DFT-r2SCAN predicts that a Ga atom (bonded to 4 O; 3.00 Å from the defect) at interstitial H (charge -1; as H on metal; nearest metals Zn at 1.6 Å, Zn at 1.8 Å, Ga at 3.0 Å, Zn at 3.4 Å and Zn at 3.4 Å) in InGaZnO<sub>4</sub> (amorphous, quench rate = 3 K/ps) (remark: not checked against measurements; a learned potential made the glass; usually not the lowest form at this charge; includes a lasting rearrangement of the glass; without the cell's charged background, about 0.2 eV higher per unit of positive charge; with the core hole its sign may differ) has an initial-state Ga 1s core-level binding energy shift relative to the Ga average in the defect-free film of 0.11 eV and an initial-state ΔBE(Ga 1s) vs. the same atom without the defect of 0.02 eV.